DFT results

* Ru(tmm)(CO)3 adsorbed on Ru(10-15) precovered with 2.4 tmm per nm², 1.69 nm² cell, tmm: trimethylenemethane: rev-vdW-DF2 (remark: a ligand is bound by another atom than usual) total net Bader charge summed over the adsorbate atoms -1.67 e, adsorption-induced work function shift Δφ 0.16 eV, wavenumber of the stiffest harmonic adsorbate mode 3085 cm-1